Formula & Symmetry & System & Theory & E$_{ads}$ of COOH (RPBE) [eV] & E$_{ads}$ of HCOO (RPBE) [eV] & COOH adsorption energy minus HCOO adsorption energy using the RPBE functional [eV] \\
\hline
ullmannite nickel antimony sulfide & - & (100) surface plane, slab: large & RPBE & 0.16 & -0.32 & 0.481 \\
Co$_3$GaNb$_2$ & P6$_3$/mmc, no. 194 & (0001) surface plane, slab: large & RPBE & -1.08 & -1.62 & 0.531 \\